r2SCAN run on YRhGe (Cmcm, orthorhombic) finished: formation energy = -1.02 eV atom⁻¹
r2SCAN+rVV10 shifted to the HSE06 gap run on artroeite (PbAl(OH)2F3) finished: photon energy at which the direct absorption coefficient reaches 1 μm⁻¹ = 6.33 eV, calculated blueshift of the absorption onset from the bandgap = 0.41 eV, photon energy at which the direct absorption coefficient reaches 10 μm⁻¹ = 6.54 eV, α_direct at λ = 589 nm = 0.00 per μm, ideal solar cell efficiency for a 0.5 μm thick absorber with direct absorption only = 0.0 %
r2SCAN+rVV10 run on BaAcAlTe4 (P21/m) finished: calculated spin-orbit-corrected direct band-gap energy = 1.39 eV
r2SCAN run on MgAgAs (F-43m) finished: calculated VBM–CBM gap = 0.00 eV
HSE06 run on Ca3(AsO4)2 (tricalcium arsenate) (C2/m, monoclinic) finished: calculated VBM–CBM gap = 5.48 eV
r2SCAN run on RbNiPaS3 (Cmcm, orthorhombic) finished: electron effective mass along a = 4.5 m_e
r2SCAN run on AgIn (P-6m2) finished: free-carrier plasma frequency = 7.64 eV, Fermi-surface rms average of vF = 12.9 ×10⁵ m/s, ρ0 × λ = 11.5 ×10⁻¹⁶ Ω m², lowest free-carrier plasma energy = 7.40 eV, maximum Drude plasma frequency = 7.76 eV, ρλ along the most favorable axis = 11.3 ×10⁻¹⁶ Ω m²
r2SCAN run on Mn2NiPt9 (P4/mmm, tetragonal) finished: formation energy = -0.37 eV atom⁻¹
r2SCAN+rVV10 run on Y4As3Te (Pmmm, orthorhombic) finished: unscreened Drude ħω_p = 3.65 eV, lowest bare plasma energy over all polarisations = 3.37 eV, lowest plasmon energy = 1.13 eV, extent of the optically clear region above the plasmon energy = 0.23 eV, solar absorptance of an opaque sample = 64 %, fraction of daylight transmitted by a 10-nm-thick film = 47 %
r2SCAN run on TmBO3 (thulium orthoborate) (C2/c, monoclinic) finished: conduction-band density-of-states effective mass = 2.1 m_e, Nc at 300 K = 7.4e+19 per cm³, energy separation to the next conduction band = 0.17 eV, hole effective mass = 3.4 m_e, valence band DOS mass = 7.4 m_e, effective DOS Nv (T = 300 K) = 5.1e+20 per cm³
r2SCAN run on Y6Al3O (Cmc21, orthorhombic) finished: elastic tensor component C11 = 108 GPa, elastic tensor component C12 = 32.6 GPa, elastic tensor component C13 = 45.5 GPa, elastic tensor component C22 = 118 GPa, elastic tensor component C23 = 35.0 GPa, elastic tensor component C33 = 79.4 GPa
r2SCAN run on SrCu2Ga2Al (Cmcm) finished: average volume of strontium atoms by Bader partitioning = 19.6 Å³, average volume of copper atoms by Bader partitioning = 16.7 Å³, average volume of gallium atoms by Bader partitioning = 21.2 Å³, average volume of aluminum atoms by Bader partitioning = 12.2 Å³
r2SCAN run on Li2CaTa2O7 (I4/mmm, tetragonal) finished: electric field gradient Vzz at Li = 0.24 ×10²¹ V/m², Li-site field-gradient asymmetry parameter = 0.00, Li NQCC (absolute value) = 0.235 MHz, highest pure quadrupole resonance frequency of lithium = 0.118 MHz, electric field gradient Vzz at Ca = 0.121 ×10²¹ V/m², Ca-site field-gradient asymmetry parameter = 0.00
r2SCAN run on La3NiSi2 (Pnma) finished: mean Bader effective charge QB of La = 1.30 e, mean Bader effective charge QB of Ni = -0.82 e, mean Bader effective charge QB of Si = -1.54 e
r2SCAN run on MgMn5Rh6 (Immm, orthorhombic) finished: ρλ figure of merit along the worst transport axis = 41.6 ×10⁻¹⁶ Ω m²
HSE06 run on Co2CrO5 (C2/c, monoclinic) finished: calculated VBM–CBM gap = 1.53 eV